| Crystal | System | Theory | Effective coordination number of aluminum | Mean bond distance of Al to its bonded neighbours [angstrom] | Effective coordination number of magnesium | Mean bond distance of Mg to its bonded neighbours [angstrom] | Effective coordination number of hafnium | Mean bond distance of Hf to its bonded neighbours [angstrom] |
|---|---|---|---|---|---|---|---|---|
| layered hexagonal (held flat) AlN with Mg on 25% of the cation sites and Hf on 25% of the cation sites | stress-free, one quasi-random Al24Mg12Hf12N48 cell | r²SCAN+rVV10 | 4.4 | 1.973 | 4.7 | 2.122 | 4.7 | 2.090 |